MgPb2Se3 (P-3m1) / DFT-HSE06 / calculated smallest direct gap 1.047 eV